a single Sn adatom at a close-packed step of Pt(100) by transition-state theory on PBEsol with r2SCAN+rVV10's prefactor (remark: the same calculation in r2SCAN+rVV10 missed its lab check on barriers) → single-path rate of adatom descent at the step via the hopping mechanism at 25 °C 7.8e-05 s⁻¹, single-path rate of adatom descent at the step via the hopping mechanism at 100 °C 0.16 s⁻¹, single-path rate of adatom descent at the step via the hopping mechanism at 250 °C 970 s⁻¹, single-path rate of adatom descent at the step via the hopping mechanism at 400 °C 120000 s⁻¹
MgO (Fm-3m), Li on Mg's site next to interstitial H, charge -1, spin 1/2, about C3v symmetry, nucleus: O with 6 Mg at 2.07 to 2.14 Å and 1 H at 2.28 Å, 2.28 Å from the atom with the most spin by HSE06 (remark: this charge is never the stable one) → principal component of A(¹⁷O) with the smallest absolute value -21.8 MHz, ¹⁷O principal hyperfine coupling constant (middle by magnitude) -21.8 MHz, ¹⁷O A-tensor eigenvalue of largest magnitude -40.1 MHz, core contribution to the ¹⁷O Fermi contact term 4.41 MHz
I loss from SiBr2I2* to give SiBr2I* and I* on the Si-terminated (210) facet of TiSi (axis convention b < c < a) by harmonic transition-state theory on rev-vdW-DF2 (remark: this method missed its lab check on barriers; an adsorbate has partly split; it probably has a faster way to split; no saddle, as the path falls straight to the products; further bonds break past the saddle) → 200 °C forward rate constant, log10(k/s⁻¹) 12.0, 300 °C forward rate constant, log10(k/s⁻¹) 12.1, 400 °C forward rate constant, log10(k/s⁻¹) 12.1
loss of one H atom from adsorbed CH2CHNCH2 to the surface, forming CH2CHNCH* and H*, on Al-terminated NiAl(100) by rev-vdW-DF2 (remark: not checked against measurements) → reaction energy for separately adsorbed reactants and products 0.37 eV
sinoite (Si2N2O), N_O, spin magnetic moments of 1 and 0 μB in charge states 0 and -1, respectively by r2SCAN (remark: such energies were too low in their lab check) → photon energy of vertical emission on electron capture at charge 0, if radiative 3.09 eV, vertical photoionisation energy for electron release from charge state -1 5.06 eV, vertical emission energy for recombination of a valence band hole with the defect in charge state -1 0.57 eV, vertical optical ionization energy, hole to the valence band, initial charge state 0 2.54 eV
zircon-type ZrSiO4, Sr_Zr by r2SCAN → Bader charge of the Sr atom in charge state 0 1.61 e, Bader charge of the Sr atom in charge state -2 1.61 e
wurtzite AlN (P63mc), Ca_Al-Ca_Al pair, charge 0, spin 1, about C1 symmetry, nucleus: N with 2 Al at 1.84 to 1.85 Å and 2 Ca at 2.21 to 2.27 Å, with the most spin by HSE06 → atomic p spin population ρ_p (PAW sphere) 0.502 electrons
cleavage of SiHCl3* into SiCl3* and H* on NiSi(111) with Ni/Si termination and 1.9 preadsorbed EtCp per nm², slab cell with a surface area of 1.54 nm² by optB88-vdW//rev-vdW-DF2 (remark: the same calculation in rev-vdW-DF2 missed its lab check on clean surfaces' barriers; the saddle is mainly another motion than the bond's breaking; the clean surface's cell may differ in width) → change in transition-state energy from the clean surface, with both energies relative to the gas -0.20 eV
gaseous Sn(dmae)2, name: bis(2-dimethylaminoethoxo)tin by PBE0-D3(BJ)//ωB97X-D3(BJ) (remark: not checked against measurements) → IP_vert 7.04 eV, adiabatic ionization energy (AIE) 6.70 eV
rutile GeO2 (P42/mnm), Os on Ge's site, net spin 0 μB at charge +2 and 1 μB at charge +1 by r2SCAN (remark: such values missed their lab check) → structural relaxation energy of the q = +2 state from the atomic positions of the q = +1 state 0.65 eV, Huang–Rhys S of the final charge state +2 after a vertical transition at the geometry of charge state +1 8.6, ħΩ (charge +2, +2/+1 configuration coordinate) 65 meV, structural relaxation energy of the q = +1 state from the atomic positions of the q = +2 state 0.68 eV, Huang–Rhys S of the final charge state +1 after a vertical transition at the geometry of charge state +2 8.8, ħΩ (charge +1, +2/+1 configuration coordinate) 67 meV
reaction Zr(Cp)* + H* → Zr* + CpH* on Al-terminated D023-ZrAl3(110) by harmonic transition-state theory on r2SCAN+rVV10//rev-vdW-DF2 (remark: the same calculation in rev-vdW-DF2 missed its lab check on barriers; a lower minimum lies just before the saddle; only an estimate, as no saddle converged) → log10(k_f/s⁻¹) at 200 °C, per site at unit coverages -28.2, log10(k_f/s⁻¹) at 300 °C, per site at unit coverages -20.9, log10(k_f/s⁻¹) at 400 °C, per site at unit coverages -15.9
the transition state of the gas-phase oxidative addition IrCl(CO)3 + SiH2Cl2 → IrH(SiHCl2)Cl(CO)3, singlet path by ωB97X-D3(BJ) → Si-H distance (breaking bond) 1.54 Å, Si-H Mayer bond order (breaking bond) 0.81, forming Ir–Si bond length 2.85 Å, MBO(Ir···Si) for the bond being formed 0.14, forming Ir–H bond length 1.88 Å, MBO(Ir···H) for the bond being formed 0.14
hydroxylated rutile SnO2(110) (4.7 terminal OH nm⁻², 4.7 bridging OH nm⁻²), reaction O-H* + O-Sn(iPr)(NMe2)2* → (O)2Sn(iPr)(NMe2)* + HNMe2 (later ligand exchange; following O-H* + Sn(iPr)(NMe2)3 → O-Sn(iPr)(NMe2)2* + HNMe2; the grafted Sn is bonded to one O of the surface), in-plane supercell area 1.29 nm² by rev-vdW-DF2//r2SCAN+rVV10 (remark: not checked against measurements; sensitive to the slab's thickness) → reaction energy to the separated products 0.20 eV, energy change of reaction up to the adsorbed products -0.60 eV, E_des (product) 0.80 eV
Ruddlesden-Popper Ca5Sn4O13, stress-free, space group Cmc21, the ideal Ruddlesden-Popper cell's axes a ≤ b, single domain at 0 K and fixed strain by r2SCAN+rVV10 with PBEsol's Born charges and ε∞ (remark: not checked against measurements) → static k-value in the a direction 13.9, static relative permittivity along the b axis 13.9, static ε_r along c 15.9
SiO2(101) (α-cristobalite), 4.9 nm⁻² single silanols + 4.9 nm⁻² added HCl, one impact of a neutral 25 eV Ar atom, normal incidence, aimed 0.1 Å from the highest Si atom, on a line passing 1.42 Å from Cl 2.3 Å above the top and 0.07 Å from H 0.8 Å above the top, slab at 0 K by r2SCAN molecular dynamics (remark: not checked against measurements; one trajectory, not a mean) → number of bonds of the slab remaining broken among retained atoms, after relaxation 1, number of bonds created between the surviving slab atoms after relaxation 1
a-InZnO (In:Zn = 1:3), Zn atom (bonded to 4 O at 2.01 to 2.06 Å), melt-quench model no. 5, without defects by r2SCAN (remark: such values missed their lab check; a learned potential made the glass) → ⁶⁷Zn quadrupolar coupling constant C_Q 17.1 MHz, electric field gradient asymmetry parameter 0.22
amorphous oxide with a metal composition of In:Ga:Zn = 2:1:3, In atom (bonded to 6 O; 3.96 Å from the defect) at an O vacancy (charge 0; the missing O was bonded to 2 In and 2 Zn; nearest metals In at 1.6 Å, Zn at 1.8 Å, In at 2.3 Å, Zn at 2.5 Å and Zn at 3.4 Å) by r2SCAN (remark: not checked against measurements; a learned potential made the glass; with the core hole its sign may differ) → initial-state ΔBE(In 1s) vs. the In mean in the defect-free film -0.11 eV, initial-state ΔBE(In 1s) vs. the same atom without the defect -0.03 eV
one additional O atom incorporated in an amorphous Zr41Si11N48 matrix, without zero-point correction, top of the lowest-barrier long-range migration path in one cell, zirconium neighbors at 2.01, 2.04 and 2.14 Å by RPBE on rescaled r2SCAN geometries (remark: not checked against measurements; for H in metallic glasses such barriers are mostly above the measured ones; a learned potential made the glass) → permeation activation energy (per atom, referenced to gas-phase triplet O2) -1.77 eV
an O vacancy with added H near the interface of amorphous SiO2 on β-Ga2O3(-201), 1.0 Å into the β-Ga2O3 from interface 1 by HISS (remark: one site in one model; not checked against measurements) → energy required to remove the H atom to a free neutral atom at fixed defect charge 0 1.74 eV
GaSb (F-43m), constant hydrostatic P = −2 GPa, tension ∥ [100], other σ_ij relaxed, σ and ε referenced to the state under P alone by r2SCAN → deformation enthalpy at 30% elongation 410.0 meV atom⁻¹, deformation enthalpy at 32.5% elongation 461.4 meV atom⁻¹, deformation enthalpy at 35% elongation 510.3 meV atom⁻¹
bare Cu(111), band of the symmetric Mo-Cl stretch of Cl bonded to Cu and Mo (one mode per cell) at the reacting site after the step MoO2Cl2 → MoOCl2* + O*, 0.9 nm² cell by PBEsol (remark: such values missed their lab check in r2SCAN+rVV10; the product may have lower forms) → vibrational frequency in the harmonic approximation 340 cm⁻¹
the gas-phase silylation Rh(acac)(cod) + SiH2Cl2 → Rh(SiHCl2)(cod) + Hacac, Hacac: acetylacetone (enol), acac: acetylacetonate, cod: 1,5-cyclooctadiene by PBE0-D3(BJ)//ωB97X-D3(BJ) (remark: not checked against measurements; an atom bridges the metal and another atom in the product) → Δ_rH(298 K) 77.1 kJ/mol
monoclinic HfO2 (P21/c), Si_Hf-H_i pair, spin magnetic moments of 1 and 0 μB in charge states 0 and -1, respectively by r2SCAN (remark: one charge is never the lowest (negative U); one vibration describes it poorly; such values missed their lab check) → ħΩ (charge 0, 0/-1 configuration coordinate) 122 meV, Huang–Rhys S of the final charge state -1 after a vertical transition at the geometry of charge state 0 47, ħΩ (charge -1, 0/-1 configuration coordinate) 54 meV
C_O-H complex near the a-Al2O3/a-InGaZn4O7 interface, 1.9 angstroms inside the InGaZn4O7 (amorphous) from interface 1 by r2SCAN (remark: one site in one model; one charge is only metastable; the glass itself may hold the carrier; the passivant doesn't stay bonded at the defect; includes a wider rearrangement of the stack; the same calculation in HSE06 missed its lab check) → (0/-1) charge transition level above the a-InGaZn4O7 VBM 1.61 eV